Calculations on Mo2Nb6Ta in C2/m, monoclinic with r2SCAN yield an atomic volume of 17.4 Å^3/atom.

With HSE06, we obtain for HgAu2SiSTe3 in Cm, monoclinic a calculated band gap E_g of 0.77 eV.

With PBEsol, we obtain for the (010) facet of BiScSe3 in P21/m, monoclinic (5.9-Å-thick slab) an E_surf of 0.66 J/m².

With HSE06, we obtain for the (010) facet of Rb2Se5 in C2/m, monoclinic (8.5-Å-thick slab) an electron affinity (EA) of 2.77 eV.

Calculations on the (100) surface of BaAgVTe3 in P21/m (7.8 Å film) with MS1 (remark: doubtful: it includes the strain energy of another functional's geometry) yield an E_surf of 0.40 J/m².

Calculations on Sc-site Zr in ScNaP2S6 in Fdd2, orthorhombic (substituted fraction x = 1/4) with HSE06 (remark: doubtful: it includes the strain energy of another functional's geometry) yield an energy of substitution of 1.63 eV.

With LDA, we obtain for the (010) facet of WAs2 (tungsten diarsenide) in C2/m, monoclinic (6.6-Å-thick slab) a mean density of states in a window of roughly ±0.2 eV centred on E_F of 0.574 states/eV per atom.

With r2SCAN+SOC, we obtain for a neutral vacant La site in ZnRh4La2Ge3 in P-4m2, tetragonal (periodic cell with 30 atoms) a mean density of states in a window of roughly ±0.4 eV centred on E_F of 0.531 states/eV per atom.

With PBEsol, we obtain for a thin film exposing the (110) face of AlCo2Si (around 8 Å in thickness, indices relative to the ordered structure's axes, outermost Al exchanged for Ga) a work function Φ of 4.98 eV.

Calculations on the (100) facet of Ga5NPAs3 in Imm2, orthorhombic (7.6-Å-thick slab) with WC yield a valence band maximum below the vacuum level of 4.74 eV.

Calculations on a neutral vacant Ta site (site 3 of 3) in MoTa3 in P-1, triclinic (periodic cell with 32 atoms) with MS-PBEl yield a mean density of states in a window of roughly ±0.4 eV centred on E_F of 0.995 states/eV per atom.

With MACE-MPA-0 (machine-learned potential), we obtain for In2ScPd3 in P4/mmm an atomic volume of 18.0 Å^3/atom.

Calculations on a neutral Rh vacancy in a sheet of RhPoBr (36-atom cell) with PBEsol yield a valence band maximum below the vacuum level of 4.91 eV.

Calculations on a thin film exposing the (101) face of In4CuNi (approx. thickness: 7 Å, orientation: {111} (parent cubic basis), substitution: Sn for outermost In) with PBEsol yield a mean nearest-neighbor separation of 2.633 Å, a thickness excluding van der Waals radii of 5.325 Å and a first-neighbor distance from a substitutional site to the film's host atoms of 2.576 Å.

Calculations on IrFeRuSi in F-43m, cubic with HISS yield a mean density of states in a window of roughly ±0.4 eV centred on E_F of 0.324 states/eV per atom, a spin polarization near the Fermi level of 4.28 % and a maximum local spin moment of 3.653 μB.

With EV93, we obtain for RhMnHf2 in Fm-3m, cubic a mean density of states in a window of roughly ±0.2 eV centred on E_F of 0.394 states/eV per atom and a Fermi velocity averaged over the Fermi surface of 3.327 10⁵ m/s.

With HSE06, we obtain for a neutral O vacancy in K5PdO2I in P4/mmm (36-atom cell, from the pure elements) a formation enthalpy of 4.03 eV.

With r2SCAN, we obtain for the (110) facet of HgGeSe in Pmn21, orthorhombic (13.3-Å-thick slab) an electron affinity (EA) of 4.49 eV.

With r2SCAN-L, we obtain for the (110) facet of Pd2RuSc3 in P4/mmm, tetragonal (9.1-Å-thick slab) (remark: doubtful: it includes the strain energy of another functional's geometry) an E_surf of 1.50 J/m².

Calculations on Sc3Y2 in I4/mmm, tetragonal with PET-OMAD-S (machine-learned potential) yield a Voigt–Reuss–Hill shear modulus of 22.88 GPa, a Young's modulus E in the Hill approximation of 58.41 GPa, an elastic stiffness constant C11 of 79.88 GPa, an elastic stiffness constant C12 of 14.06 GPa, an elastic stiffness constant C13 of 36.09 GPa and an elastic stiffness constant C33 of 59.67 GPa.

Calculations on Ni-site Ag (site 4 of 5) in Ni5Pd2Co in R3m, rhombohedral (x_Ag = 20%) with mTASK yield a mean density of states in a window of roughly ±0.4 eV centred on E_F of 0.968 states/eV per atom, a spin polarization near the Fermi level of -72.24 %, a net spin magnetisation per cell of 5.744 μB and a maximum local spin moment of 2.142 μB.

With r2SCAN+SOC, we obtain for In8Au2Ir2CaSr3 in Cm, monoclinic a mean density of states in a window of roughly ±0.4 eV centred on E_F of 0.442 states/eV per atom.

Calculations on a neutral vacant Se site (next to 2 Cr, 1 Cu and 1 Sb) in Cr3Cu2SbSe8 in R-3m, rhombohedral (periodic cell with 28 atoms) with r2SCAN yield an avg. 1NN radial relaxation around the defect (+ outward, − inward) of 0.151 Å and a maximum host-atom displacement of 0.481 Å.

Calculations on a neutral vacant La site in AuNi3La2As4 in P-4m2, tetragonal (periodic cell with 30 atoms) with r2SCAN yield a mean density of states in a window of roughly ±0.4 eV centred on E_F of 0.487 states/eV per atom.

With r2SCAN+rVV10, we obtain for a neutral Te-on-Mo antisite (site 3 of 4) in Mo4SSeTe6 in Cm, monoclinic (24-atom supercell, referenced to the pure elements) a formation enthalpy of 3.77 eV.

Calculations on Mg-site Lu in wurtzite-stannite Cu2MgSiS4 (substituted fraction x = 1/4) with r2SCAN yield a lattice parameter a of 7.662 Å, a unit-cell edge length b of 6.436 Å, a cell length c of 6.105 Å, an average nearest-neighbor distance at the 4-coordinate dopant site of 2.609 Å and a volumetric strain based on volume per atom of 1.273 %.

With r2SCAN, we obtain for Co-site Ni in gamma′-Co3Ti (substituted fraction x = 1/24) (remark: doubtful) a mean density of states in a window of roughly ±0.4 eV centred on E_F of 0.723 states/eV per atom, a spin polarization near the Fermi level of -86.97 % and a maximum local spin moment of 1.401 μB.

With r2SCAN, we obtain for the (0001) facet of NiPt3Co2 in P-3m1, trigonal (6.4-Å-thick slab) a calculated band gap E_g of 0.00 eV.

Calculations on AgPdSrSi2 in I-4m2, tetragonal with r2SCAN yield a lattice parameter a of 4.370 Å, a cell length c of 10.06 Å, a ρ of 6.189 g/cm³, a mean nearest-neighbor separation of 2.638 Å and a minimum distance between any two atoms of 2.384 Å.

With LDA, we obtain for a nanosheet of 2H-tungsten(IV) telluride (1-layer slab) an electron affinity (EA) of 3.94 eV.

With PBEsol, we obtain for NiBa2Ge in R3m, rhombohedral a B_0 of 16 GPa.

With GAM, we obtain for Te substituting for Ag in orthorhombic AgCNS in Pnnm (1 in 8) (remark: doubtful: it includes the strain energy of another functional's geometry) an energy of substitution of 1.63 eV.